1. N₈Nb₄Ta₃Zr [No. 156], -0.75% biaxial strain in the (0001) plane: PBE unit cell dimension a 2.976 Å, lattice constant c 22.45 Å, density 10.78 g/cm³, average nearest-neighbor distance 2.205 Å, minimum first-shell coordination distance d_min of Nb 2.174 Å, maximum first-shell Nb–neighbour separation r_max 2.229 Å
2. C₄FeZn₃ [No. 71]: PBE electronic DOS in a window of about ±0.2 eV centered on the Fermi energy 0.296 states/eV per atom
3. Sc2Cd3SnO8 [Cm], +2% uniaxial strain along [001]: revTPSS hole conductivity effective mass (directional harmonic mean) 3.661 m_0
4. Bi₄GeTe₇ [No. 164], at 6 GPa: rVV10 wavenumber of the lowest-lying optical phonon at the Brillouin zone centre (negative if imaginary) 26.35 cm⁻¹
5. ScPtSb [F-43m], on the lattice of ScNiSb: PET-OMat-S (machine-learned potential) wavenumber of the lowest-lying optical phonon at the Brillouin zone centre (negative if imaginary) 195.7 cm⁻¹
6. ordered Hf₀.₇₅Ti₀.₂₅O₂ [No. 115], on the lattice of Hf3ZrO8: HSE06 theoretical band gap 3.69 eV
7. Ba₂MoNiSe₆ [No. 225]: PBE electronic DOS in a window of about ±0.2 eV centered on the Fermi energy 0.828 states/eV per atom, spin polarization ratio near the Fermi energy 21.94 %, largest single-site spin moment (m_max) 0.745 μB
8. ReSe₂Te₂W [No. 187]: PBE (remark: doubtful: it includes the strain energy of another functional's geometry) E_form -0.14 eV atom⁻¹